## Cu5 Ga2 Zn2(010) surface (C2/m), terminated by Cu5 Ga2 Zn2 over Cu5 Ga2 Zn2
DFT (r2SCAN) results
surface energy σ: 1.2 J/m²

## Ga2 Lu1(001) surface (Imma), terminated by Lu over 2 Ga
DFT (r2SCAN) results
electron work function: 3.1 eV

## SrCaCuSi3 (Fmmm), (010) surface, ending in half a plane of SrCa over CuSi3
DFT (r2SCAN) results
surface energy σ: 1.2 J/m²

## wurtzite GaN (P6$_{3}$mc), Zn-Be pair (Zn$_{\mathrm{Ga}}$–Be$_{\mathrm{i}}$)
hybrid DFT (HSE06) results
binding energy E$_{b}$ (isolated defects minus complex) for Fermi level at the valence band maximum: 1.13 eV
binding energy E$_{b}$ (isolated defects minus complex) for Fermi level in the middle of the gap: 1.47 eV
binding energy E$_{b}$ (isolated defects minus complex) for Fermi level at the conduction band minimum: 1.47 eV
binding energy E$_{b}$ (isolated defects minus complex) for neutral defects: 4.33 eV

## Cd4 Mg1 Se5 (I-4), Cd-site vacancy (V$_{\mathrm{Cd}}$)
r2SCAN+rVV10 with HSE06 band edges results
ZPL of the conduction-band-to-defect transition (initial charge state -1): 0.84 eV
Franck-Condon shift d$_{FC}$ for capture of an electron by a center of charge -1: 0.49 eV
⟨ħω⟩ (e⁻ capture, initial q = -1): 18 meV
Huang–Rhys factor S (lower bound, electron capture, q = -1): 27.3
classical barrier height E$_{b}$ for radiationless electron capture at defect charge -1: 0.06 eV

## Ca5(BO3)3F (Cm), Li on Ca's site, site 4b at 0.23 0.18 0.64, in the growth that favours it most
r2SCAN with HSE06 band edges results
remark: further charges may be stable
formation energy with the Fermi level at midgap: -0.37 eV

## Cu6 Nb1 Se8 Ta1 (F-43m), antisite Ta on the Nb sublattice (Ta$_{\mathrm{Nb}}$), in the growth that favours it most
r2SCAN with HSE06 band edges results
defect formation energy of the 0 charge state for E$_{F}$ at the valence band edge: -0.07 eV

## Al6 F21 Na1 Rb2 (C2), Mg at the Na position (Mg$_{\mathrm{Na}}$), in the growth that favours it most
r2SCAN with HSE06 band edges results
remark: further charges may be stable; By its imaginary polar vibration the perfect crystal would distort at 0 K, and these numbers are for the undistorted form
formation energy with the Fermi level at midgap: -2.01 eV

## Ga1 O1 (P4$_{1}$2$_{1}$2), Cl at the O position (Cl$_{\mathrm{O}}$), in the growth that favours it most
r2SCAN with HSE06 band edges results
formation energy with the Fermi level at midgap: 1.26 eV

## O3 Sc1 Y1 (Ibca), Y-site vacancy (V$_{\mathrm{Y}}$), site 8d at 0.25 0.03 0
r2SCAN with HSE06 band edges results
remark: further charges may be stable
(2-/3-) triple acceptor level above the valence band: 1.96 eV
(2-/3-) triple acceptor level below the conduction band: 3.66 eV

## Co5 Ga3(010) surface (Cmmm), terminated by Co$_{3}$Ga over Co$_{2}$Ga$_{2}$
DFT (r2SCAN) results
electron work function: 4.8 eV

## BaVOF4 (Fdd2), (100) surface, ending in OF (out of OF3) over 2 F (out of OF3) and Ba2V2F2, from the bulk band edges
r2SCAN+U results
conduction band minimum below the vacuum level: 3.9 eV